DFT results

rev-vdW-DF2 run on Ni(C2H5)Cl(ads) → NiCl(ads) + C2H5(ads) on mixed-terminated (Al/Ni) NiAl(110) finished: Ni-C separation at the saddle point for the dissociating bond = 2.84 angstrom, imaginary frequency of the transition state (magnitude, rigid slab) = 6 1/cm, net Bader charge of the adsorbate at the transition state = -1.54 e, ZPE difference between transition state and initial state = -0.01 eV
rev-vdW-DF2 run on decomposition of surface-bound Ni(CH2CHCH2)2 to surface-bound Ni(CH2CHCH2) and CH2CHCH2 on silicon-terminated NiSi2(111) finished: Ni-C separation at the saddle point for the dissociating bond = 2.82 angstrom, imaginary frequency of the transition state (magnitude, rigid slab) = 72 1/cm, net Bader charge of the adsorbate at the transition state = -1.20 e, ZPE difference between transition state and initial state = 0.00 eV
rev-vdW-DF2 run on the reaction Ni(CH2CHCH2)(Cp)* → Ni(Cp)* + CH2CHCH2* on Ni/Si-terminated NiSi(111) finished: Ni-C separation at the saddle point for the dissociating bond = 2.86 angstrom, imaginary frequency of the transition state (magnitude, rigid slab) = 91 1/cm, net Bader charge of the adsorbate at the transition state = -0.64 e, ZPE difference between transition state and initial state = -0.04 eV
rev-vdW-DF2 run on the reaction Ni(cyclo[CCHCHCHCH])(CH2CHCH2)* → Ni(CH2CHCH2)* + cyclo[CCHCHCHCH]* on Ni-terminated δ-Ni2Si(100) (axes b < a < c) finished: Ni-C separation at the saddle point for the dissociating bond = 2.52 angstrom, imaginary frequency of the transition state (magnitude, rigid slab) = 62 1/cm, net Bader charge of the adsorbate at the transition state = -0.86 e, ZPE difference between transition state and initial state = -0.04 eV
rev-vdW-DF2 run on scission of surface-bound NiO(CH2CHCH2) into surface-bound NiO and CH2CHCH2 on Ni(111) finished: Ni-C separation at the saddle point for the dissociating bond = 3.05 angstrom, imaginary frequency of the transition state (magnitude, rigid slab) = 50 1/cm, net Bader charge of the adsorbate at the transition state = -0.80 e, ZPE difference between transition state and initial state = -0.01 eV